## Mo monomer on bare TiC(100)
transition-state theory on r²SCAN+rVV10 results
remark: this method missed its lab check on barriers
hop frequency per pathway in the easiest direction at 25 °C: 2.9e-05 s⁻¹
hop frequency per pathway in the easiest direction at 100 °C: 0.097 s⁻¹
hop frequency per pathway in the easiest direction at 250 °C: 1000 s⁻¹
hop frequency per pathway in the easiest direction at 400 °C: 170000 s⁻¹

## elementary step Si$_2$H$_6$(ads) + F(ads) → SiH$_3$SiH$_2$(ads) + HF(ads) on the Si-terminated (110) surface of Mo$_3$Si
harmonic transition-state theory on optB88-vdW//rev-vdW-DF2 results
remark: the same calculation in rev-vdW-DF2 missed its lab check on barriers; an adsorbate has partly split
200 °C forward rate constant per site at unit coverages, log10(k/s⁻¹): -0.3
300 °C forward rate constant per site at unit coverages, log10(k/s⁻¹): 2.0
400 °C forward rate constant per site at unit coverages, log10(k/s⁻¹): 3.7
log10 of the reverse rate coefficient in s⁻¹ per surface site at 300 °C, for unit coverages of the reacting species: 8.0

## bixbyite In2O3 (Ia-3), Bi on In's site, charge 0, on the In site with 6 O at 2.13 to 2.23 Å, atom: O with 3 In at 2.13 to 2.23 Å and 1 Bi at 2.33 Å, 2.3 Å from the defect
HSE06 ΔSCF on r²SCAN geometries results
remark: such values missed their lab check
binding-energy shift of the O 1s photoemission peak from its position in the defect-free material: -0.13 eV

## silicon (100)-(2×1) surface whose dimers each carry one NH$_2$ and one H, with NH$_2$ always on the same side of the row, etch step (*Si)2(*SiH)Si(NH2) + H2O(g) + H2O(g) → (*Si)2(*SiH)Si(OH) + H2O(g) + NH3(g) (H2O replacing NH2, with a second H2O as the proton's relay), computational cell spanning 1.18 nm² in the surface plane
r²SCAN+rVV10 results
length of the newly formed Si–O bond in the product: 1.66 angstrom